First-principles data

Task: estimate the ωB97X-D3(BJ) result for the gas-phase reaction between MoCl5 and GeH2 yielding the insertion product Mo(GeH2Cl)Cl4 (remark: the bond is only partly broken in the product).
Answer: Hirshfeld charge on the Mo in the product 0.51 e and Hirshfeld charge on the Ge in the product 0.26 e